Ti2SiGe [P2/m], -2.4% uniaxial strain along [100] / PBE / length of lattice vector a: 2.806 Å / unit-cell edge length b: 3.820 Å / c-axis length: 5.768 Å / density: 5.353 g cm⁻³ / mean nearest-neighbour (NN) spacing: 2.628 Å / shortest Si–neighbor distance in the first coordination shell: 2.607 Å
trigonal W₂Mo₂S₇Se [No. 156] / SevenNet-l3i5+D3(BJ) (machine-learned potential) / lowest ω_opt(Γ) (< 0 if imaginary): 12.90 cm-1
cubic CoFe₂O₄ [No. 227], at a pressure of 5 GPa / PBE / DOS within ~0.4 eV of E_F: 1.167 states/eV per atom / spin polarization P close to the Fermi level: -29.09 % / largest on-site spin moment: 1.292 μB
TiRuAs [P-62m], at 2 GPa / PBEsol / length of lattice vector a: 6.365 Å / c-axis length: 3.732 Å / density: 8.518 g cm⁻³ / mean nearest-neighbour (NN) spacing: 2.512 Å / average distance from the As site to its 9 nearest neighbors: 2.567 Å
monoclinic InTl₂GaSe₄ [No. 10] / PBEsol / shortest In–neighbor distance in the first coordination shell: 2.747 Å / maximum first-shell In–neighbour separation r_max: 2.757 Å
Sc4CdSnC2 [P-6m2] / TPSS (remark: doubtful: it includes the strain energy of another functional's geometry) / formation enthalpy: -0.64 eV per atom
Sr3RhCrO6 [R-3c] / PBE+U / largest on-site spin moment: 2.980 μB
monoclinic Co₂NiSn₂S₂ [No. 12], -1% strain applied along the [001] axis / PBEsol / DOS within ~0.2 eV of E_F: 0.754 states/eV per atom / E(ε) − E(0): 0.706 meV atom⁻¹ / σ_uniaxial (tensile > 0): -1.508 GPa
NbWSe₄, free-standing 2D crystal, biaxially strained in plane by +1.5% / PBE / DOS within ~0.2 eV of E_F: 0.538 states/eV per atom
trigonal HfNb₂N₃ [No. 164], at a pressure of 2.5 GPa / optB88-vdW / DOS within ~0.2 eV of E_F: 0.432 states/eV per atom
Bi6TeSe5 [P3m1], -1% biaxial strain in the (0001) plane / PBE+D3(BJ) / out-of-plane strain normal to (0001): 1.182 %
cubic Li₂PtIn [No. 216] / LDA / atomic volume: 15.0 Å³ per atom
hexagonal WC, constrained to the WN lattice / PBEsol / mean nearest-neighbour (NN) spacing: 2.182 Å / average distance from the C site to its 6 nearest neighbors: 2.182 Å
BiSbTe3 [Cc] / SevenNet-l3i5 (machine-learned potential) / bulk elastic modulus: 16 GPa
orthorhombic PtSi₂C₂Sn [No. 44], [100] axis strained by +2%, remaining dimensions unchanged / r2SCAN+SOC (remark: doubtful) / DOS within ~0.2 eV of E_F: 0.138 states/eV per atom
tetragonal LiAg₂SbI₆ [No. 83] / PBE (remark: without LO-TO splitting) / highest Γ-point phonon frequency: 270 cm-1
tetragonal TaZr₂P₃ [No. 139] / PET-OMat-S (machine-learned potential) / stiffness matrix element C44: 42.71 GPa / Poisson's ratio (Hill): 0.294 / longitudinal sound velocity v_l (polycrystalline): 5.810 km s⁻¹ / polycrystalline transverse sound velocity: 3.137 km s⁻¹ / θ_D from elastic constants: 400.3 K
rhombohedral RuCoNi₂ [No. 160] / r2SCAN+rVV10 / DOS within ~0.2 eV of E_F: 1.131 states/eV per atom / spin polarization P close to the Fermi level: -14.85 % / largest on-site spin moment: 2.039 μB
rhombohedral LuCuPF [No. 160] / PET-MAD-S 1.6 (machine-learned potential) / bulk elastic modulus: 106 GPa
cubic FeSb₃ [No. 204], -1.6% strain applied along the [111] axis / PBE / atomic volume: 24.1 Å³ per atom
monoclinic ordered TiSi₀.₂₅Ge₀.₇₅ [No. 8] / MACE-MPA-0 (machine-learned potential) / formation enthalpy: -0.47 eV per atom
In2GaAlO6 [Cm], +1% biaxial strain in the (001) plane / SevenNet-0 (machine-learned potential) / atomic volume: 12.2 Å³ per atom
ScInO3 [R3c], +1% biaxial strain in the (10-10) plane / PBEsol / lowest ω_opt(Γ) (< 0 if imaginary): 136.5 cm-1
In2TeSe [R3m] / GW (G₀W₀@PBE) / calculated band gap: 0.15 eV